Calculated properties

[r2SCAN+D3(BJ)] trigonal Mo3NbS7Se in P3m1: C33 = 55.34 GPa, C44 = 13.69 GPa, Poisson's ratio from the Hill-averaged bulk and shear moduli = 0.240
[r2SCAN+rVV10] TiNiAl6 in C2, -1.6% uniaxial strain along [100]: calculated energy gap = 0.00 eV
[r2SCAN+D3(BJ)-ATM] Mo3Te4 in R-3, +1% uniaxial strain along [0001]: strain energy = 0.289 meV/atom, σ_uniaxial (tensile > 0) = 0.316 GPa
[DFT-PBEsol] rhombohedral NiCo3Zr2 in R-3m: density of electronic states g(E) within roughly 0.2 eV on either side of the Fermi level = 1.242 states/eV per atom
[r2SCAN+D3(BJ)] monoclinic C2N2O6S2 in C2/c, under 6 GPa pressure (remark: doubtful): hole effective mass (harmonic mean over directions) = 4.534 m_0
[DFT-HSE06] La4Pb2O in I4/mmm (remark: doubtful: the average over energy may be far from the value at the Fermi level itself, and can even change the other way): density of electronic states g(E) within roughly 0.2 eV on either side of the Fermi level = 0.824 states/eV per atom
[DFT-HSE06] monoclinic TaNb2SiGe5 in C2, under biaxial strain of -1.2% in the (001) plane (remark: doubtful): density of electronic states g(E) within roughly 0.2 eV on either side of the Fermi level = 0.308 states/eV per atom
[r2SCAN+D3(BJ)] triclinic C8H5ClAs4 in P-1: hole effective mass (harmonic mean over directions) = 1.869 m_0
[DFT-PBEsol] orthorhombic YbLaSe2S in Cmc21, +1.5% strain applied along the [010] axis: average electron effective mass = 0.55 m_0
[rVV10] trigonal ordered GaSe0.625S0.375 in P3m1: ΔEf = -0.62 eV atom⁻¹
[DFT-PBEsol] tetragonal Ag5Zr in P4/mmm: density of electronic states g(E) within roughly 0.2 eV on either side of the Fermi level = 0.458 states/eV per atom
[BEEF-vdW] orthorhombic IrTiO4 in Cmmm (remark: doubtful: it includes the strain energy of another functional's geometry): energy relative to the I41md ordering = -2.655 meV/atom
[DFT-r2SCAN] Cd4ZnSe3STe in C2, C2 order with 50% unlike pairs: cell volume per atom = 28.0 Å³/atom
[LAK] VIn2AlO6 in R3: largest local magnetic moment (spin contribution) = 1.851 Bohr magnetons
[DFT-r2SCAN] triclinic GaAl2Zn3Au3Ti3 in P-1, P-1 chemical order, 44% hetero-pairs: ρ_calc = 9.351 g/cm3, mean nearest-neighbour (NN) spacing = 2.744 Å, a = 5.668 Å, length of lattice vector b = 8.733 Å, c = 8.927 Å
[DFT-HSE06] rhombohedral GaIrRuMn in R3m: density of electronic states g(E) within roughly 0.4 eV on either side of the Fermi level = 0.329 states/eV per atom, largest local magnetic moment (spin contribution) = 3.860 Bohr magnetons